Simulation summary

Task: estimate the transition-state theory on rev-vdW-DF2//r²SCAN+rVV10 result for H2O adsorbed on a full inhibitor layer of butylphosphonic acid (bound by BuPO3H2 + OH* → PC4H10O3* + H2O; 0.7 per nm²) on methylated amorphous SiO2 (a model of SiOCH), with 2.8 Si-CH3 and 1.4 OH per nm² (1.45 nm² cell, gas at 10 Pa) (remark: r2SCAN+rVV10 missed its lab check on layers' densities and losses; one patch of a glass that a learned potential made; the slab may have a lower form).
Answer: log10(equilibrium coverage) of the molecularly adsorbed species at 250 °C, as a fraction of sites and with reactions neglected -6.9

Task: estimate the transition-state theory on rev-vdW-DF2//r²SCAN+rVV10 result for (3-aminopropyl)triethoxysilane adsorbed on amorphous Al2O3 with 7.2×10¹⁴ OH/cm² (cell footprint 1.11 nm², gas pressure set to 10 Pa) (remark: not checked against measurements; crowded by its periodic images; one patch of a glass that a learned potential made; the slab has a lower form).
Answer: log10(equilibrium coverage) of the molecularly adsorbed species at 250 °C, as a fraction of sites and with reactions neglected 0.0

Task: estimate the transition-state theory on r²SCAN+rVV10 result for dichlorobis(cyclopentadienyl)hafnium adsorbed on a full inhibitor layer of bis(dimethylamino)dimethylsilane (bound by SiMe2(NMe2)2 → SiC6H17N2* + ½ H2; 1.9 per nm²) on bare Ru(0001) (1.57 nm² cell, gas at 10 Pa) (remark: not checked against measurements; with estimated vibrations).
Answer: log10(equilibrium coverage) of the molecularly adsorbed species at 250 °C, as a fraction of sites and with reactions neglected -8.4

Q: What does transition-state theory on rev-vdW-DF2//r²SCAN+rVV10 give for tetrakis(ethylmethylamido)hafnium adsorbed on a full inhibitor layer of acetic acid (bound by AcOH → C2H3O2* + ½ H2; 7.4 per nm²), less one molecule per cell, on clean W(110) (cell footprint 1.48 nm², gas pressure set to 10 Pa) (remark: not checked against measurements; with estimated vibrations)?
A: The log10(equilibrium coverage) of the molecularly adsorbed species at 250 °C, as a fraction of sites and with reactions neglected is -12.8.

Q: What does transition-state theory on optB88-vdW//r²SCAN+rVV10 give for tetrakis(dimethylamido)hafnium adsorbed on a full inhibitor layer of butanoic acid (bound by nPrCOOH + NH2* → C4H7O2* + NH3; 4.3 per nm²) on a-Si3N4 with 4.3 NH2/nm² and 4.3 NH/nm² (cell footprint 1.16 nm², gas pressure set to 10 Pa) (remark: not checked against measurements; one patch of a glass that a learned potential made; the slab has a lower form; with estimated vibrations)?
A: The log10(equilibrium coverage) of the molecularly adsorbed species at 250 °C, as a fraction of sites and with reactions neglected is -6.2.

Task: estimate the transition-state theory on r²SCAN+rVV10 result for tetrakis(dimethylamido)titanium adsorbed on amorphous HfO2 with 6.7 OH per nm² (1.19 nm² cell, gas at 10 Pa) (remark: not checked against measurements; includes a rearrangement of the surface; one patch of a glass that a learned potential made).
Answer: log10(equilibrium coverage) of the molecularly adsorbed species at 250 °C, as a fraction of sites and with reactions neglected -2.7

Task: estimate the transition-state theory on rev-vdW-DF2//r²SCAN+rVV10 result for (cyclopentadienyl)trimethoxohafnium adsorbed on clean (100)-oriented TiN surface (cell footprint 1.16 nm², gas pressure set to 10 Pa) (remark: not checked against measurements; crowded by its periodic images).
Answer: log10(equilibrium coverage) of the molecularly adsorbed species at 250 °C, as a fraction of sites and with reactions neglected 0.0